Calculated properties

DFT-r2SCAN predicts that Ru-doped Σ5 (310)[001] symmetric tilt grain boundary in fcc Cu (substituting for Cu, 4.95 solute atoms per nm²) has a shortest Ru-Cu distance of 2.61 Å, a Bader charge of the Ru solute of -0.04 e and an expansion normal to the boundary, relative to the clean one of 0.04 Å.
CCSD(T)//ωB97X-D3(BJ) gives the gas-phase silylation SiCl4 + SiHCl3 → Si2Cl6 + HCl (remark: not checked against measurements) a reaction enthalpy at 298 K of 91.1 kJ/mol.
ωB97M-V/SMD//B3LYP-D4 gives Si–O bond cleavage in Si(OH)2F-OSi(OH)3 (a cluster model of SiO2) by H2F3⁻ in aqueous solution (3 further explicit waters, etchant at 1 mol/L, associative path) (remark: this method missed its lab check) a Gibbs energy of the product complex relative to the separated reactants (25 °C) of -16.4 kJ/mol.
DFT-HSE06 gives interstitial Mg in CuAu-ordered GaAlAs2 (P-4m2) (an ordered alloy) a distance from the Mg atom to its nearest neighbour, As (charge +2) of 2.52 Å.